Calculated properties

rev-vdW-DF2 predicts that SiHCl₃* → SiHCl₂* + Cl* on Rh(100) (remark: not checked against measurements) has a reaction energy at infinite separation of the adsorbed species of -2.07 eV.